First-principles data

HSE06+D3 predicts that Mg4Te3S (I-42m) has a formation energy of -1.11 eV/atom.
r²SCAN gives AgPd2PtS4 (P42/m) a formation energy of -0.38 eV/atom.
r²SCAN gives W15CrRh48 (Fmm2) a formation energy of -0.27 eV/atom.
r²SCAN gives titanium(III) oxyfluoride (P2_1/c) a formation energy of -3.39 eV/atom.
r²SCAN predicts that CuAu6Zn2 (P4_2/mnm) has a formation energy of -0.14 eV/atom.
r2SCAN+rVV10 gives Mg2CdS3 (C2/m) a formation energy of -1.37 eV/atom.
r2SCAN+rVV10 gives Sc4AsTe3 (Cmmm) a formation energy of -1.41 eV/atom.
vdW-DF3-opt2 gives CaBi2Se4 (R-3m) a formation energy of -0.86 eV/atom.